Simulation summary

compound & space group & case & expt. & method & remark & result \\
\hline
Al2 Ga1 In1 N4 & P-42m, #111 & - & - & HSE06 & - & calculated minimum direct band gap 3.132 eV \\
orthorhombic VPdGeSi & No. 31 & on the lattice of HfPdGeSi & - & r2SCAN+D3(BJ)-ATM & - & calculated bandgap 0.00 eV \\
Si3CGe2 & I-4m2 & -3.6% uniaxial strain along [110] & - & PET-OMAD-S (machine-learned potential) & without LO-TO splitting & top zone-centre optical mode 586 cm-1 \\
monoclinic Al$_{2}$S$_{3}$ & No. 12 & - & Al2S3 (P61): band gap 4.1 eV & r2SCAN50 & - & calculated bandgap 5.86 eV \\
tetragonal YTi$_{2}$N$_{3}$ & No. 139 & at 3 GPa & - & PBEsol & - & electronic density of states near the Fermi level (within about 0.2 eV) 0.393 states/eV per atom \\
1T-PdTe$_{2}$ & - & -1.5% uniaxial strain along [0001] & - & HSE06 & without LO-TO splitting & top zone-centre optical mode 187 cm-1 \\
trigonal In$_{2}$Ga$_{4}$P$_{3}$As$_{3}$ & No. 156 & - & - & r²SCAN & - & atomic volume 23.3 Å³ per atom \\
orthorhombic ScInN$_{2}$ & No. 59 & - & - & OFR2 & - & hole effective mass (harmonic mean over directions) 0.587 m_e \\
orthorhombic BaPtGe$_{3}$ & No. 42 & - & - & r2SCAN+rVV10 & - & electronic density of states near the Fermi level (within about 0.4 eV) 0.322 states/eV per atom \\
hexagonal LuIr & No. 194 & +2.4% uniaxial strain along [0001], other dimensions held & - & LDA & - & calculated bandgap 0.00 eV \\
tetragonal BaAuCd$_{3}$ & No. 107 & - & - & r2SCAN+SOC & - & atomic volume 26.9 Å³ per atom \\
Mn & Pm-3n & - & - & MS-B86bl & - & electronic density of states near the Fermi level (within about 0.4 eV) 1.558 states/eV per atom \\
trigonal CaGeSeO$_{6}$ & No. 149 & - & - & PBEsol & - & atomic volume 11.6 Å³ per atom \\
hexagonal Ti$_{6}$BSb$_{2}$ & No. 189 & - & - & r2SCAN+rVV10 & - & atomic volume 16.5 Å³ per atom \\
In2Sn2IBr5 & Cm & - & - & r2SCAN+SOC & - & atomic volume 37.4 Å³ per atom \\
trigonal InCdGaF$_{6}$ & No. 149 & +1.2% biaxial strain in the (0001) plane & - & r²SCAN & - & strain energy 1.334 meV per atom; average in-plane stress (tensile positive) 1.051 GPa \\
monoclinic Sr$_{3}$Mg$_{2}$CoO$_{6}$ & No. 5 & - & - & rigid-ion Morse (force field) & - & polycrystalline shear wave velocity 2.302 km/s; θ$_{D}$ from elastic constants 308.6 K \\
Mg2Sc2MoWO8 & C2/m & - & - & SevenNet-0 (machine-learned potential) & not the ground state; doubtful: it relaxed to a cell whose proportions differ from the given one's by over 8% & θ$_{D}$ from elastic constants 377.2 K \\
trigonal HfNb$_{2}$Mo$_{3}$N$_{6}$ & No. 149 & - & - & r²SCAN & - & heat of formation -0.90 eV per atom \\
trigonal GaSbNP & No. 156 & on the lattice of GaAlNP & - & r²SCAN & - & average nearest-neighbor distance ⟨d$_{NN}$⟩ 2.123 Å; average first-shell bond length around the Sb site 2.148 Å \\
tetragonal MgLaY & No. 107 & - & - & r²SCAN & doubtful: the average over energy may be far from the value at the Fermi level itself, and can even change the other way & electronic density of states near the Fermi level (within about 0.2 eV) 1.233 states/eV per atom \\
trigonal ZrP$_{2}$O$_{6}$F$_{2}$ & No. 164 & - & - & r2SCAN+D3(BJ) & doubtful & m$_{e}$* 1.13 m_e \\
cubic MoFeCoPb & No. 216 & - & - & r²SCAN & - & lowest zone-center optical phonon frequency (negative if imaginary) 112.0 cm-1 \\
triclinic Sc$_{8}$CoIr & No. 2 & - & - & BLYP & - & electronic density of states near the Fermi level (within about 0.4 eV) 1.208 states/eV per atom \\